1. vapor-phase ligand metathesis of W(CH3)6 with BH3 giving WH(CH3)5 and BH2CH3: transition-state theory with Eckart tunneling on r2SCAN-D4//ωB97X-D3(BJ) (ωB97X-V for some structures) (remark: not checked against measurements; overstated, as the saddle lies below the reactants) log10 of the rate constant in cm³ molecule⁻¹ s⁻¹ (100 °C, high-pressure limit) -12.6, log10 of the rate constant in cm³ molecule⁻¹ s⁻¹ (200 °C, high-pressure limit) -12.7, log10 of the rate constant in cm³ molecule⁻¹ s⁻¹ (300 °C, high-pressure limit) -12.7, log10 of the rate constant in cm³ molecule⁻¹ s⁻¹ (400 °C, high-pressure limit) -12.7
2. protolytic cleavage of a ligand from In(CH3)3 by CH3CH(CH3)OH yielding In(CH3CH(CH3)O)(CH3)2 and CH4 in the gas phase: transition-state theory with Eckart tunneling on PW6B95-D3(BJ)//ωB97X-D3(BJ) (remark: the same calculation in ωB97M-V missed its lab check on rates) log10 of the rate constant in cm³ molecule⁻¹ s⁻¹ (100 °C, high-pressure limit) -20.0, log10 of the rate constant in cm³ molecule⁻¹ s⁻¹ (200 °C, high-pressure limit) -19.1, log10 of the rate constant in cm³ molecule⁻¹ s⁻¹ (300 °C, high-pressure limit) -18.5, log10 of the rate constant in cm³ molecule⁻¹ s⁻¹ (400 °C, high-pressure limit) -18.1
3. the gas-phase ligand exchange Rh(EtCp)(CO)2 + AlH3 → RhH(CO)2 + AlH2(EtCp): transition-state theory with Eckart tunneling on r2SCAN-D4//ωB97X-D3(BJ) (remark: not checked against measurements) log10 of the rate constant in cm³ molecule⁻¹ s⁻¹ (100 °C, high-pressure limit) -20.4, log10 of the rate constant in cm³ molecule⁻¹ s⁻¹ (200 °C, high-pressure limit) -17.5, log10 of the rate constant in cm³ molecule⁻¹ s⁻¹ (300 °C, high-pressure limit) -15.7, log10 of the rate constant in cm³ molecule⁻¹ s⁻¹ (400 °C, high-pressure limit) -15.0
4. the gas-phase ligand exchange Mo(N(CH3)2)4 + Si2H6 → MoH(N(CH3)2)3 + CH3N(CH3)SiH2SiH3: transition-state theory with Eckart tunneling on PBE0-D3(BJ)//ωB97X-D3(BJ) (remark: not checked against measurements; needs a change of spin, so may be far slower) log10 of the rate constant in cm³ molecule⁻¹ s⁻¹ (100 °C, singlet path, high-pressure limit) -19.0, log10 of the rate constant in cm³ molecule⁻¹ s⁻¹ (200 °C, singlet path, high-pressure limit) -18.3, log10 of the rate constant in cm³ molecule⁻¹ s⁻¹ (300 °C, singlet path, high-pressure limit) -17.7, log10 of the rate constant in cm³ molecule⁻¹ s⁻¹ (400 °C, singlet path, high-pressure limit) -17.3
5. protonolysis reaction RuOClF3(g) + HCl(g) → RuOCl2F2(g) + HF(g): transition-state theory with Eckart tunneling on ωB97M-V//ωB97X-D3(BJ) (remark: this method missed its lab check on rates) log10 of the rate constant in cm³ molecule⁻¹ s⁻¹ (100 °C, high-pressure limit) -19.3, log10 of the rate constant in cm³ molecule⁻¹ s⁻¹ (200 °C, high-pressure limit) -18.1, log10 of the rate constant in cm³ molecule⁻¹ s⁻¹ (300 °C, high-pressure limit) -17.3, log10 of the rate constant in cm³ molecule⁻¹ s⁻¹ (400 °C, high-pressure limit) -16.7
6. gas-phase ligand exchange CpMo(CO)2(allyl) + SiH2Cl2 → CpMo(CO)2H + SiHCl2CH2CHCH2: transition-state theory with Eckart tunneling on PBE0-D3(BJ)//ωB97X-D3(BJ) (remark: not checked against measurements; part of the path wasn't followed, so the barrier may be higher) log10 of the rate constant in cm³ molecule⁻¹ s⁻¹ (100 °C, high-pressure limit) -34.9, log10 of the rate constant in cm³ molecule⁻¹ s⁻¹ (200 °C, high-pressure limit) -30.8, log10 of the rate constant in cm³ molecule⁻¹ s⁻¹ (300 °C, high-pressure limit) -28.1, log10 of the rate constant in cm³ molecule⁻¹ s⁻¹ (400 °C, high-pressure limit) -26.2
7. gas-phase oxidative-addition pathway from NiCl2 + N2H4 to Ni(NH2)2Cl2: transition-state theory with Eckart tunneling on PBE0-D3(BJ)//ωB97X-D3(BJ) (remark: the same calculation in ωB97M-V missed its lab check on rates; spin-contaminated; needs a change of spin, so may be far slower; may be far slower at low pressure; the pair may be trapped as a complex) log10 of the rate constant in cm³ molecule⁻¹ s⁻¹ (100 °C, triplet path, high-pressure limit) -24.9, log10 of the rate constant in cm³ molecule⁻¹ s⁻¹ (200 °C, triplet path, high-pressure limit) -22.2, log10 of the rate constant in cm³ molecule⁻¹ s⁻¹ (300 °C, triplet path, high-pressure limit) -20.4, log10 of the rate constant in cm³ molecule⁻¹ s⁻¹ (400 °C, triplet path, high-pressure limit) -19.1
8. protolytic cleavage of a ligand from Al(CH3)2Cl by (CH3)3CNH2 yielding Al((CH3)3CNH)(CH3)Cl and CH4 in the gas phase: transition-state theory with Eckart tunneling on PBE0-D3(BJ)//ωB97X-D3(BJ) (remark: the same calculation in ωB97M-V missed its lab check on rates) log10 of the rate constant in cm³ molecule⁻¹ s⁻¹ (100 °C, high-pressure limit) -16.1, log10 of the rate constant in cm³ molecule⁻¹ s⁻¹ (200 °C, high-pressure limit) -16.0, log10 of the rate constant in cm³ molecule⁻¹ s⁻¹ (300 °C, high-pressure limit) -15.9, log10 of the rate constant in cm³ molecule⁻¹ s⁻¹ (400 °C, high-pressure limit) -15.8
9. gas-phase protolysis TaH2(CH3O)Cp2 + CH3OH → TaH(CH3O)2Cp2 + H2: transition-state theory with Eckart tunneling on PW6B95-D3(BJ)//ωB97X-D3(BJ) (remark: the same calculation in ωB97M-V missed its lab check on rates; part of the path wasn't followed, so the barrier may be higher) log10 of the rate constant in cm³ molecule⁻¹ s⁻¹ (100 °C, high-pressure limit) -27.6, log10 of the rate constant in cm³ molecule⁻¹ s⁻¹ (200 °C, high-pressure limit) -24.8, log10 of the rate constant in cm³ molecule⁻¹ s⁻¹ (300 °C, high-pressure limit) -23.0, log10 of the rate constant in cm³ molecule⁻¹ s⁻¹ (400 °C, high-pressure limit) -21.7
10. ScCl3 + GeH3 → ScCl2 + GeH3Cl (abstraction, gas phase): transition-state theory with Eckart tunneling on r2SCAN-D4//ωB97X-D3(BJ) (remark: not checked against measurements; in ωB97M-V at 300 °C it's limited by the products' separation, so only an upper bound; overstated, as the saddle lies below the reactants) log10 of the rate constant in cm³ molecule⁻¹ s⁻¹ (100 °C, high-pressure limit) -25.2, log10 of the rate constant in cm³ molecule⁻¹ s⁻¹ (200 °C, high-pressure limit) -22.0, log10 of the rate constant in cm³ molecule⁻¹ s⁻¹ (300 °C, high-pressure limit) -19.8, log10 of the rate constant in cm³ molecule⁻¹ s⁻¹ (400 °C, high-pressure limit) -18.3
11. vapor-phase ligand metathesis of Mo(CH2CHCH2)4 with AlH3 giving MoH(CH2CHCH2)3 and AlH2(CH2CHCH2): transition-state theory with Eckart tunneling on PW6B95-D3(BJ)//ωB97X-D3(BJ) (remark: not checked against measurements; a lower saddle may exist; one step's saddle wasn't found in DFT; the pair may be trapped as a complex) log10 of the rate constant in cm³ molecule⁻¹ s⁻¹ (100 °C, high-pressure limit) -15.8, log10 of the rate constant in cm³ molecule⁻¹ s⁻¹ (200 °C, high-pressure limit) -15.2, log10 of the rate constant in cm³ molecule⁻¹ s⁻¹ (300 °C, high-pressure limit) -14.7, log10 of the rate constant in cm³ molecule⁻¹ s⁻¹ (400 °C, high-pressure limit) -14.4
12. formation of Al(N(CH3)2)2(SiH3) and SiH3N(CH3)2 from Al(N(CH3)2)3 and Si2H6 in the gas phase: transition-state theory with Eckart tunneling on PW6B95-D3(BJ)//ωB97X-D3(BJ) (remark: not checked against measurements) log10 of the rate constant in cm³ molecule⁻¹ s⁻¹ (100 °C, high-pressure limit) -21.5, log10 of the rate constant in cm³ molecule⁻¹ s⁻¹ (200 °C, high-pressure limit) -20.2, log10 of the rate constant in cm³ molecule⁻¹ s⁻¹ (300 °C, high-pressure limit) -19.3, log10 of the rate constant in cm³ molecule⁻¹ s⁻¹ (400 °C, high-pressure limit) -18.6
13. reaction Ni(C3H5)(C5H5) + SiCl(CH3)3 → NiCl(C5H5) + Si(CH2CHCH2)(CH3)3 in the gas phase: transition-state theory with Eckart tunneling on r2SCAN-D4//ωB97X-D3(BJ) (remark: not checked against measurements; needs a change of spin, so may be far slower; a path in another spin may be far faster) log10 of the rate constant in cm³ molecule⁻¹ s⁻¹ (100 °C, triplet path, high-pressure limit) -37.6, log10 of the rate constant in cm³ molecule⁻¹ s⁻¹ (200 °C, triplet path, high-pressure limit) -32.8, log10 of the rate constant in cm³ molecule⁻¹ s⁻¹ (300 °C, triplet path, high-pressure limit) -29.6, log10 of the rate constant in cm³ molecule⁻¹ s⁻¹ (400 °C, triplet path, high-pressure limit) -27.3
14. protonolysis reaction TaBr4I(g) + HI(g) → TaBr3I2(g) + HBr(g): transition-state theory with Eckart tunneling on PBE0-D3(BJ)//ωB97X-D3(BJ) (remark: the same calculation in ωB97M-V missed its lab check on rates) log10 of the rate constant in cm³ molecule⁻¹ s⁻¹ (100 °C, high-pressure limit) -15.6, log10 of the rate constant in cm³ molecule⁻¹ s⁻¹ (200 °C, high-pressure limit) -15.2, log10 of the rate constant in cm³ molecule⁻¹ s⁻¹ (300 °C, high-pressure limit) -15.0, log10 of the rate constant in cm³ molecule⁻¹ s⁻¹ (400 °C, high-pressure limit) -14.8
15. the gas-phase reaction WCl5 + Si(NH2)(OSiH3)3 → W(NHSi(OSiH3)3)Cl4 + HCl, second reactant: a molecular model of an amino group on oxide; surface modeled: silicon oxynitride: transition-state theory with Eckart tunneling on PW6B95-D3(BJ)//ωB97X-D3(BJ) (remark: not checked against measurements; strong spin-orbit coupling is left out) log10 of the rate constant in cm³ molecule⁻¹ s⁻¹ (100 °C, high-pressure limit) -16.8, log10 of the rate constant in cm³ molecule⁻¹ s⁻¹ (200 °C, high-pressure limit) -16.8, log10 of the rate constant in cm³ molecule⁻¹ s⁻¹ (300 °C, high-pressure limit) -16.8, log10 of the rate constant in cm³ molecule⁻¹ s⁻¹ (400 °C, high-pressure limit) -16.7
16. gas-phase protolytic release of cyclopentadiene from CpRh(butadiene) by HI, leaving Rh(CH2CHCHCH2)I: transition-state theory with Eckart tunneling on PW6B95-D3(BJ)//ωB97X-D3(BJ) (remark: the same calculation in ωB97M-V missed its lab check on rates) log10 of the rate constant in cm³ molecule⁻¹ s⁻¹ (100 °C, high-pressure limit) -23.1, log10 of the rate constant in cm³ molecule⁻¹ s⁻¹ (200 °C, high-pressure limit) -21.2, log10 of the rate constant in cm³ molecule⁻¹ s⁻¹ (300 °C, high-pressure limit) -19.9, log10 of the rate constant in cm³ molecule⁻¹ s⁻¹ (400 °C, high-pressure limit) -19.0